First-principles data

## Mn2(OH)2BrCl [No. 156]
r²SCAN+U+rVV10 results
volume per atom: 14.0 Å³ per atom

## ZrTi3Zn [No. 2]
r2SCAN results
volume per atom: 17.8 Å³ per atom